Boltzmann equation in r2SCAN predicts that zinc blende GaAs in F$\bar{4}$3m (temperature: 300) has a κ$_l$,avg at T = 300 K (r²SCAN) of 44.3 W m⁻¹ K⁻¹, a κ$_{lat}$ along the lowest-conductivity axis (T = 300 K, BTE, r²SCAN) of 44.30 W m⁻¹ K⁻¹, a ratio of largest to smallest principal lattice thermal conductivity at 300 K from the phonon Boltzmann equation at the r²SCAN level of 1.00, a mean relative spectral width of the phonon modes at 300 K from Boltzmann transport theory at the r²SCAN level of 0.47 % and a ratio of coherence conductivity κ$_c$ to total lattice thermal conductivity κ$_L$ at 300 K (BTE with the r2SCAN functional) of 0.29 %. In experiments on GaAs (F-43m), the thermal conductivity is 0.46 W/(cm K) (high resistivity).
r²SCAN predicts that Heusler Cu2ZrAl in Fm-3m has a clean-limit coherence length (r2SCAN) of 5528 nm, a clean-limit London penetration depth (r2SCAN) of 42 nm, an electron–phonon coupling constant times mean square phonon energy in r2SCAN of 110 meV² and a logarithmic moment ω$_{log}$ of the Eliashberg spectral function at the r2SCAN level of 12.5 meV.